Calculated properties

[r²SCAN] Sc2TiNb3Mo3Ga3 (No. 35): DOS near E_F (about ±0.4 eV) = 0.596 states/eV per atom, highest zone-center phonon frequency of the computed cell = 284.2 cm⁻¹, mixing energy relative to TiNbMoGa and ScNbMoGa in the P4mm structure = 7.966 meV atom⁻¹
[optB86b-vdW] Nb4S3Se5 (No. 156), uniaxial [1-100] strain of +1.2%: DOS near E_F (about ±0.4 eV) = 0.737 states/eV per atom
[r²SCAN] HfZrTa2V4Ge4 (No. 107): DOS near E_F (about ±0.4 eV) = 0.445 states/eV per atom
[LDA] TaPd3 (No. 69): DOS near E_F (about ±0.4 eV) = 0.403 states/eV per atom
[GGA-PBEsol] BaZn (No. 166): DOS near E_F (about ±0.4 eV) = 0.998 states/eV per atom, polarization-averaged intraband plasma energy = 2.675 eV, ħω_p,ab = 3.037 eV, ħω_p,c = 1.738 eV, direction-averaged ρλ = 30.99 10⁻¹⁶ Ω m², basal-plane ρλ = 24.30 10⁻¹⁶ Ω m²
[SCAN] Hf2Ta3MoC6 (P-3m1): DOS near E_F (about ±0.4 eV) = 0.319 states/eV per atom
[HSE06] TiNi6P4 (No. 187): DOS near E_F (about ±0.4 eV) = 0.413 states/eV per atom
[r2SCAN+D4+SOC] La6Al3ZnCd2 (No. 65): DOS near E_F (about ±0.4 eV) = 0.726 states/eV per atom, mixing energy relative to La2AlCd and La2AlZn in the P4/mmm structure = 6.091 meV atom⁻¹